## SnSi3O8 [#12], uniaxial [010] strain of +2%, laterally clamped
PBE results
energy relative to the unstrained structure: 6.111 meV atom⁻¹
uniaxial normal stress (compression negative): 10.82 GPa

## 1T-HfSe2, +1.5% [11-20]/[0001] shear strain
r2SCAN+rVV10 results
energy relative to the unstrained structure: 0.196 meV atom⁻¹
shear component of the stress tensor: 0.176 GPa